First-principles data

Formula & Symmetry & Method & ΔE relative to P42/mmc [meV per atom] \\
\hline
L10 FeNi & P4/mmm & SevenNet-l3i5 (machine-learned potential) & -15.90 \\